compound  system  functional  remark  isotropic hyperfine coupling constant of ¹⁷⁷Hf [MHz]  ¹⁷⁷Hf anisotropic hyperfine parameter b (A∥ = a + 2b) [MHz]
monoclinic HfO2  carbon interstitial, charge -1, spin 1/2, about C1 symmetry, nucleus: Hf with 7 O at 2.11 to 2.31 Å and 1 C at 2.17 Å, 2.17 Å from the atom with the most spin  PBEsol on HSE06 geometries  this charge is never the stable one; the isotropic part lacks core polarization  8.22  2.66